[r2SCAN+rVV10] SiH3(NMe2) adsorbed on α-cristobalite SiO2(101) with 4.9 Cl per nm², non-dissociative adsorption, θ = 0.61 nm⁻²: smallest interatomic distance between non-bonded adsorbate Si and surface Cl atoms = 3.60 Å